First-principles data

Crystal, Space group, Case, Method, Ionization energy [eV]
SrCaBr4, R-3m, "(11-20) surface, 7.8 Å film", RPBE, 5.58